Computed values

Formula	Symmetry	System	Method	Remark	Result
electron-impact fragmentation of TiOCl gas into the cation TiCl⁺ and the atomic anion O⁻	-	-	ωB97M-V//ωB97X-D3(BJ)	not checked against measurements; unsure, as CCSD(T) disagrees	thermodynamic threshold energy at 0 K 12.32 eV
pristine Cu(111)	-	reaction [C4H10O3P]* + MoO2Cl2 → Cl* + [C4H10O3P]MoO2Cl* at a full inhibitor layer of butylphosphonic acid (bound by BuPO3H2 → PC4H10O3* + ½ H2; 5.4 per nm²), less one molecule per cell,, 1.48 nm² supercell	rev-vdW-DF2//r2SCAN+rVV10	not checked against measurements; the reference layer relaxed to a lower form; the top may be a constrained point on the way into the layer	transition-state energy referenced to the reactants at infinite separation 0.24 eV
solid SrF2	Fm-3m	etch reaction SrF2(s) + 2 H2(g) → SrH2(g) + 2 HF(g)	rev-vdW-DF2//r2SCAN+rVV10	only r2SCAN+rVV10 has a lab check's verdict	ΔE_rxn per atom removed (overall reaction) 8.79 eV
W(110) with 8.0 F per nm² on its terrace	-	etch step *WF4 + *F → WF5(g) (the W is an adatom, and takes F from the terrace), 1.13 nm² cell	RPBE//r2SCAN+rVV10	not checked against measurements; the open-shell product is less sure	E_rxn to the isolated products 2.07 eV; E_des of the gaseous product 1.47 eV
MgO	Fm-3m	In migration by the interstitial mechanism, path: the lowest for long-range travel, charge +1	DFT-PBEsol	not checked against measurements	diffusion energy barrier 1.09 eV
self-standing TiO2(001) film of 6 cationic layers derived from the bulk brookite structure	-	indexing cell 9.2 Å × 5.4 Å × 5.1 Å, HF uptake of 2 per 50 Å² per side	r2SCAN+rVV10	not checked against measurements	mean nearest-neighbor cation–anion distance in cation layer 1 from the surface (two-face average) 1.893 Å; mean nearest-neighbor cation–anion distance in cation layer 2 from the surface (two-face average) 1.940 Å; mean nearest-neighbor cation–anion distance in cation layer 3 from the surface (two-face average) 1.943 Å
TaP	I4_1md, no. 109	freestanding (112) thin film (t = 1.09 nm), Ta-terminated upper face, dissimilar lower face, 10 atomic layers	RPBE on rescaled r2SCAN geometries	this method missed its lab check on elements' work functions	WF (avg. of top and bottom faces) 3.98 eV
the gas-phase reaction La(SiH3)Cl2 → LaCl2 + SiH3	-	-	CCSD(T)//PBE0-D3(BJ)	not checked against measurements	BDE at 298 K 230.9 kJ/mol